When a bilayer of GaSe-type GaInS2 (S-In-Ga-S from the bottom) on PtSe2 midway between AbC AccA and AbC BaaB stacking (stacking notation starts at the bottom, capitals mark anions, common in-plane lattice imposed on the layers) is calculated with optB86b-vdW (remark: not checked against measurements; sensitive to the choice of valence shells), the energy relative to AbC AccA stacking is 19.18 meV per unit cell and the interlayer spacing between the facing atomic planes is 3.091 Å.
We ran optB86b-vdW on a bilayer of GaSe-type Ga2SSe (Se-Ga-Ga-S from the bottom) on PtSe2 in AbC BaaB stacking (stacking notation starts at the bottom, capitals mark anions, common in-plane lattice imposed on the layers) (remark: not checked against measurements; sensitive to the choice of valence shells) and found that its energy relative to AbC AccA stacking is -2.68 meV per unit cell and its interlayer spacing between the facing atomic planes is 3.090 Å.
When a bilayer of GaSe-type GaInSe2 (Se-Ga-In-Se from the bottom) on SnSe2 with its upper layer shifted 7/12 of the cell's long diagonal from AbC CbbC stacking (A/B/C positions listed from the lowest plane, anions capitalized, commensurate cell from straining to a common lattice, AbC AccA is at 1/3) is calculated with r²SCAN+rVV10 (remark: not checked against measurements), the energy relative to AbC AccA stacking is 13.40 meV per unit cell, the interlayer spacing between the facing atomic planes is 3.273 Å and the electrostatic potential step (vacuum above minus below) is -252.2 mV.
When an antiparallel bilayer of GaSe-type InS on SnSe2 in AbC CbbC stacking (sites lettered from the bottom, anions in capitals, strained to a common lattice) is calculated with optB86b-vdW (remark: not checked against measurements; sensitive to the choice of valence shells), the energy relative to AbC AccA stacking is 83.02 meV per unit cell and the interlayer spacing between the facing atomic planes is 3.692 Å.